Calculated properties

In6Al2N4AsP3 in Cm by PET-OMat-S (machine-learned potential) => v_t (polycrystal) 2.125 km/s, θ_D^el 254.8 K
ordered HfZrMo0.25W0.75Ir in P-43m by PET-MAD-S 1.6 (machine-learned potential) => v_t (polycrystal) 2.085 km/s, θ_D^el 266.1 K
Sc8Se5S in Immm by MACE-MPA-0 (machine-learned potential) => v_t (polycrystal) 2.851 km/s, θ_D^el 339.9 K
Co5PdCu2O2 (cobalt palladium copper oxide) in I4/mmm by SevenNet-0 (machine-learned potential) (remark: doubtful: it relaxed to a cell whose proportions differ from the given one's by over 8%) => v_t (polycrystal) 4.020 km/s, θ_D^el 627.9 K